Computed values

Compound  Space group  System  Theory  Result
ordered CdSe0.2Te0.8  R3m  (0001) plane strained biaxially by -3%, remaining dimensions unchanged  PBEsol  elastic strain energy 19.56 meV/atom; average in-plane normal stress (+ tensile, − compressive) -3.378 GPa
FeCu2Ga4  I4/mmm  (100) plane strained biaxially by -3%, remaining dimensions unchanged  MACE-MPA-0 (machine-learned potential)  elastic strain energy 23.29 meV/atom; average in-plane normal stress (+ tensile, − compressive) -9.447 GPa
Si3Ge2Sn  I-4m2  uniaxial strain ∥ [001]: -1.2%  r2SCAN+rVV10  elastic strain energy 1.158 meV/atom; σ (uniaxial, tension positive) -1.123 GPa
ordered AlP0.25As0.75  R3m  (0001) plane strained biaxially by +2%, remaining dimensions unchanged  r2SCAN  elastic strain energy 10.59 meV/atom; average in-plane normal stress (+ tensile, − compressive) 3.665 GPa
4H-SnS2  P63mc  +2% biaxial strain in the (0001) plane, other dimensions held  r2SCAN+D3(BJ)  elastic strain energy 9.086 meV/atom; average in-plane normal stress (+ tensile, − compressive) 3.117 GPa
CuHg2BS4  I-4  uniaxial strain ∥ [100]: -0.75%  r2SCAN  elastic strain energy 0.196 meV/atom; σ (uniaxial, tension positive) -0.435 GPa
KLiO  Cmce  +0.75% shear strain between [100] and [010]  r2SCAN  elastic strain energy 0.009 meV/atom; stress in shear 0.040 GPa
In2CoNiSb2  R3m  +1% biaxial strain in the (10-10) plane, other dimensions held  PET-OMat-S (machine-learned potential)  elastic strain energy 2.371 meV/atom; average in-plane normal stress (+ tensile, − compressive) 1.823 GPa